Computed values

At the ωB97M-V//r2SCAN+rVV10 level, a full inhibitor layer of (dimethylamino)trimethylsilane (bound by SiMe3(NMe2) + H* → SiC3H9* + C2H7N) on hydroxylated m-HfO2(-111) (2.3 terminal OH/nm², 2.3 bridging OH/nm²) (in-plane cell area 1.31 nm², areal density of 3.1 molecules/nm²) (remark: r2SCAN+rVV10 missed its lab check on layers' densities and losses) shows an average reaction energy per molecule of -1.08 eV.